Computed values

Crystal; Symmetry; Case; Functional; Remark; Result
trirutile zinc tantalate; -; -3% [001] uniaxial strain; PBEsol; without LO-TO splitting; highest-frequency Γ mode without LO–TO splitting 877 cm-1
Ga2Al3PBi4; R3m; -; r²SCAN; -; "crystal density 6.108 g/cm^3; mean nearest-neighbour distance 2.630 angstrom; lattice parameter a 4.369 angstrom; length of lattice vector c 53.64 angstrom; average Bi-site bond length (4 nearest neighbors) 2.716 angstrom"
tetragonal GaAl2N3; I-4m2; -3% (001) biaxial strain, out-of-plane dimension fixed; LDA; -; "energy difference ΔE with respect to the unstrained lattice 29.10 meV atom⁻¹; ⟨σ_∥⟩ (tension positive) -15.74 GPa"
Bi2O2Se; I4/mmm; -; PBEsol; without LO-TO splitting; highest-frequency Γ mode without LO–TO splitting 433 cm-1
tetragonal Rb2GaH5; I4mm; -; PBEsol; -; computed bandgap 1.43 eV
monoclinic Hf3ZrS8; P2/m; -; HSE06; -; computed bandgap 1.30 eV
hexagonal Sc2InN; P63/mmc; same cell size and shape as Y2InN; r²SCAN; -; ρ(300 K) 60.6 micro-ohm cm
tetragonal RbKMgCl4; I4mm; -; OFR2; -; conduction-band effective mass 0.41 mₑ
rhombohedral HgZn4SSe4; R3m; -; Stillinger-Weber (force field); -; "G_Hill 26.33 GPa; Young's modulus (Voigt–Reuss–Hill average) 69.64 GPa; elastic constant C11 99.87 GPa; elastic constant C12 47.25 GPa; elastic constant C13 46.01 GPa; elastic constant C33 111.1 GPa"
orthorhombic CdZnHg2STe3; Amm2; -; PBEsol; -; computed bandgap 0.00 eV
orthorhombic Cr2Ni3AuPd2; Fmmm; -; r²SCAN; -; formation energy from the elements 0.03 eV per atom
Ca2YZn3; P4/mmm; -; PBEsol; -; "c-axis resistivity–mean free path product 14.91 10⁻¹⁶ Ω m²; Poisson's ratio (Hill) 0.254; polycrystalline longitudinal elastic wave velocity v_l 4.252 km/s; v_t (polycrystal) 2.442 km/s; Debye temperature (elastic) 284.3 K"